Simulation summary

crystal & system & functional & remark & result \\
\hline
V_O–NH complex near the o-Hf$_{0.5}$Zr$_{0.5}$O$_2$(100)/a-SiO$_2$ interface & 0.3 Å beyond interface 1, inside orthorhombic Hf$_{0.5}$Zr$_{0.5}$O$_2$ & HSE06 hybrid DFT & one site in one model; not checked against measurements & passivation reaction energy (negative if exothermic) exchanging atoms with N2 molecules and H2 molecules (Fermi level at mid-gap of orthorhombic Hf0.5Zr0.5O2) -0.63 eV; passivation reaction energy (negative if exothermic) from NH3, releasing H2 (Fermi level at mid-gap of orthorhombic Hf0.5Zr0.5O2) 0.49 eV \\
Ge dangling bond (backed by two Si and one Ge) with added NH2 near the interface of SiO2 on relaxed Si0.5Ge0.5(001) & distance from interface 1 into the Si$_{0.5}$Ge$_{0.5}$: 0.9 Å & HISS & one site in one model; the site was built around H, so may be tight; a lower structure may be missing; not checked against measurements & passivation energy with atoms taken from or released to N$_2$ and H$_2$ molecules, E$_F$ at mid-gap of Si$_{0.5}$Ge$_{0.5}$ (negative exothermic) -1.82 eV; reaction energy for defect + NH$_3$ → passivated defect + 1/2 H$_2$ (negative if exothermic), Fermi level at midgap of Si$_{0.5}$Ge$_{0.5}$ -0.59 eV \\